Simulation summary

compound	symmetry	system	theory	remark	result
ReMoS₄	C2/m	free-standing 2D crystal, 1 layer	DFT (PBE)	-	E_vac − EF 4.48 eV
H5P3O10	P-1	-	rev-vdW-DF2	-	volume per atom 9.2 Å³ per atom
HfWO5	Pm	-	optB88-vdW	doubtful: it includes the strain energy of another functional's geometry	ΔHf -2.88 eV per atom
TaFe	Pm-3m	-	r²SCAN+rVV10	-	net magnetization 0.50 μB per atom
ordered Ta₀.₄Nb₀.₆N	P6̄m2	Nb_Ta⁰ center, 40-atom cell	r2SCAN meta-GGA	-	DOS within ~0.4 eV of EF 0.076 states/eV per atom
(110)-oriented zinc-blende Si₀.₅Ge₀.₅ surface	-	7.9 Å film, hydrogen-capped	r2SCAN meta-GGA	-	calculated lowest direct bandgap 1.480 eV
Al₈Ni₄Co₃Rh	P4/mmm	Cd_Al center (site 1 of 4), 12.5% Cd	DFT (PBEsol)	-	DOS within ~0.4 eV of EF 0.510 states/eV per atom
ordered Mg₀.₅Cd₀.₅O	P4/mmm	-	r2SCAN meta-GGA	-	calculated band gap 1.01 eV